Computed values

| formula | symmetry | case | functional | remark | result |
|---|---|---|---|---|---|
| ZnGePAs | I2$_{1}$2$_{1}$2$_{1}$, no. 24 | - | M06-SX | - | calculated E$_{gap}$ 1.81 eV |
| WC-type RuB | - | - | r²SCAN | - | density of states N(E) averaged over approximately E$_{F}$ ± 0.2 eV 0.260 states/eV per atom; average Fermi velocity 7.009 10⁵ m/s |
| Cu$_{2}$ZnI$_{4}$ (copper zinc iodide) | I$\bar{4}$2m, no. 121 | +2% [100] uniaxial strain | r²SCAN | - | lowest zone-centre optic mode frequency (negative when imaginary) 49.81 cm⁻¹; ε$_{∞}$ (isotropic average) 4.983; isotropically averaged refractive index n(λ → ∞) 2.232 |
| ordered Si$_{1.5}$Ge$_{1.5}$N$_{4}$ | R$\bar{3}$m, no. 166 | in the Zr$_{3}$Si$_{3}$N$_{8}$ lattice | HSE06 | - | mean nearest-neighbour distance 1.977 Å; d$_{avg}$ (Ge site to first-shell neighbours) 2.044 Å |
| Au$_{3}$Cu$_{2}$ intermetallic | Immm, no. 71 | - | SevenNet-0 (machine-learned potential) | doubtful: it relaxed to a cell whose proportions differ from the given one's by over 8%; without LO-TO splitting | maximum zone-center phonon frequency (no LO-TO splitting) 162 cm⁻¹ |
| YScCu2Ga2 | P-3m1 | at 3 GPa | HSEsol | - | V/N 17.0 Å^3/atom |
| Ti$_{2}$RuMoN$_{2}$ (titanium ruthenium molybdenum nitride) | Imm2, no. 44 | - | r²SCAN | - | formation energy from the elements -0.87 eV atom⁻¹ |
| AgErS2 | R-3m | on the lattice of KErS2 | r²SCAN | doubtful: the cell isn't fully relaxed | density of states N(E) averaged over approximately E$_{F}$ ± 0.2 eV 1.146 states/eV per atom; average Fermi velocity 0.563 10⁵ m/s; spin polarisation near the Fermi level -98.57 %; maximum spin magnetic moment on a single atom 2.772 μB |
| CoSb2-type IrN$_{2}$ | - | -1.5% [100] uniaxial strain | PET-OMat-S (machine-learned potential) | without LO-TO splitting | maximum zone-center phonon frequency (no LO-TO splitting) 865 cm⁻¹ |
| RuRh$_{2}$Pt intermetallic | I$\bar{4}$m2, no. 119 | - | SevenNet-l3i5 (machine-learned potential) | - | formation energy from the elements -0.01 eV atom⁻¹ |
| Ca$_{2}$GeSe$_{3}$ | P$\bar{3}$m1, no. 164 | in the Ca$_{2}$SnSe$_{3}$ lattice | HSE06 | - | calculated E$_{gap}$ 2.22 eV |
| CsLi$_{2}$Sb (cesium lithium antimonide) | R$\bar{3}$m, no. 166 | - | GW (G0W0@r2SCAN) | - | calculated E$_{g}$^dir 1.683 eV |
| Ag$_{2}$TeCl$_{6}$ | R$\bar{3}$, no. 148 | - | rVV10 | - | lowest zone-centre optic mode frequency (negative when imaginary) 20.70 cm⁻¹ |
| GaAlNP | Pmc21 | at 3 GPa | HSEsol | - | calculated E$_{g}$^dir 1.186 eV |
| Li$_{2}$BaI$_{4}$ (lithium barium iodide) | C2/m, no. 12 | - | HSE06 | - | lowest zone-centre optic mode frequency (negative when imaginary) 23.55 cm⁻¹ |
| BaMn$_{2}$Sb$_{2}$ (barium manganese antimonide) | I4/mmm, no. 139 | +3% [100] uniaxial strain | HSE12s | not the ground state | magnetization M 1.98 μ_B/atom |
| BaLuF$_{5}$ (barium lutetium fluoride) | P4/mmm, no. 123 | - | PBEsol | - | bulk elastic modulus 97 GPa |
| Sc$_{3}$In$_{2}$AlN$_{6}$ (scandium indium aluminum nitride) | P2/m, no. 10 | - | PET-OMAD-S (machine-learned potential) | - | V/N 11.2 Å^3/atom |
| Li$_{2}$CuBi intermetallic | Cmcm, no. 63 | - | HSE06 | - | polycrystalline shear modulus in the Voigt-Reuss-Hill approximation 19.76 GPa; E$_{Hill}$ 48.93 GPa; polycrystalline Poisson's ratio ν (Hill average) 0.238; polycrystalline P-wave velocity 3.113 km s⁻¹; isotropic aggregate V$_{S}$ 1.825 km s⁻¹; elastic Debye temperature θ$_{D}$ 221.7 K |
| AlBNP | P3m1, no. 156 | -3% [1$\bar{1}$00] uniaxial strain, lateral dimensions fixed | DD-PBE0 | - | calculated E$_{gap}$ 1.70 eV |
| SrAgAsO4 | Cmcm | - | LDA | - | calculated E$_{gap}$ 1.27 eV |
| HfSnPtSe$_{6}$ (hafnium tin platinum selenide) | R3, no. 146 | +1.2% isotropic strain within the (0001) plane | rVV10 | without LO-TO splitting | maximum zone-center phonon frequency (no LO-TO splitting) 203 cm⁻¹ |
| hexagonal close-packed Al | - | +1.6% [0001] uniaxial strain | HSE06 | without LO-TO splitting | maximum zone-center phonon frequency (no LO-TO splitting) 291 cm⁻¹ |
| TiRh7 | Fm-3m | - | WC | - | calculated E$_{gap}$ 0.00 eV |
| MgSiS$_{3}$ | R$\bar{3}$, no. 148 | - | DD-RSH-CAM | - | calculated E$_{gap}$ 2.87 eV |
| ordered Sr$_{0.5}$Ca$_{0.5}$PtGe$_{3}$ | Amm2, no. 38 | in the BaSrPt$_{2}$Ge$_{6}$ lattice | PBEsol+U | - | calculated E$_{gap}$ 0.00 eV |
| ordered Hg$_{0.25}$Mg$_{0.75}$Se | P$\bar{4}$3m, no. 215 | - | MS0 | - | formation energy from the elements -1.10 eV atom⁻¹ |
| TaNbMn intermetallic | Imma, no. 74 | in the TaVMn lattice | r²SCAN | - | calculated E$_{gap}$ 0.00 eV |
| TaF$_{4}$ (tantalum fluoride) | I4/mmm, no. 139 | -2% isotropic strain within the (001) plane | rVV10 | - | V/N 12.7 Å^3/atom |
| ordered Zr$_{1.5}$Ti$_{0.5}$PTe$_{2}$ | Pm, no. 6 | - | r2SCAN+D3(BJ) | - | density of states N(E) averaged over approximately E$_{F}$ ± 0.2 eV 0.384 states/eV per atom |
| Rb$_{2}$CuF$_{5}$ (rubidium copper fluoride) | P4/mmm, no. 123 | - | SevenNet-l3i5 (machine-learned potential) | not the ground state | bulk elastic modulus 21 GPa |
| cubic Rb$_{2}$KGaF$_{6}$ | - | - | SevenNet-l3i5 (machine-learned potential) | - | V/N 18.0 Å^3/atom |